DFT (PBE) run on anti-CdI2-type Ti2O finished: density of states within about 0.2 eV of the Fermi energy = 0.361 states/eV per atom